DFT results

Task: estimate the r²SCAN result for the (221) surface plane of Th3GeSi (space group Cmmm).
Answer: electron work function 3.30 eV

Task: estimate the r²SCAN result for the (101) surface plane of Hf2Co (space group I4/mcm).
Answer: electron work function 3.86 eV

Q: What does r²SCAN give for the (103) surface plane of LiLaNi (space group Pnma) (spin-paired calculation)?
A: The electron work function is 2.82 eV.

Q: What does r²SCAN give for the (10-14) surface plane of TiMoC2 (space group R-3m)?
A: The electron work function is 3.88 eV.

Q: What does r²SCAN give for the (321) surface of CrGa4 (space group Im-3m) (no spin)?
A: The electron work function is 4.30 eV.

Q: What does r²SCAN give for the (100) surface of Th3Si4 (space group Immm)?
A: The electron work function is 3.16 eV.

Task: estimate the r²SCAN result for the (-121) surface of Ti2Ta3W (space group P-1).
Answer: electron work function 4.75 eV

Q: What does r²SCAN give for the (100) surface of Au3InBi2 (space group Cmcm)?
A: The electron work function is 4.28 eV.

Task: estimate the r²SCAN result for the (105) surface plane of HfCo2B2 (space group I4/mmm) (spin-paired calculation).
Answer: electron work function 4.26 eV

Q: What does r²SCAN give for the (105) surface plane of ScTi4N5 (space group Immm)?
A: The electron work function is 2.51 eV.

Q: What does r²SCAN give for the (102) surface plane of Ti2ZnAl (space group P4/mmm)?
A: The electron work function is 4.33 eV.

Q: What does r²SCAN give for the (110) surface plane of HfWTc2 (space group Fm-3m)?
A: The electron work function is 4.55 eV.